| compound | case | method | result |
|---|---|---|---|
| gaseous [La(OEt)3]2 | - | PBE0-D3(BJ) | shortest La-O bond length (center to ligand) 2.153 Å; longest La–O coordination distance at the La center 2.426 Å; IAO atomic charge at the La center 1.26 e; Bader partial charge on the La centre 2.20 e; intramolecular distance between the two central atoms 3.836 Å |
| gaseous La(OMe)3⁺ | doublet, cation of: trimethoxolanthanum | ωB97X-D3(BJ) | shortest central atom–ligand distance d(La–O) 2.105 Å; longest center-to-ligand La–O distance 2.549 Å; smallest O–La–O bond angle 97 deg; largest angle subtended at La by two O atoms 111 deg |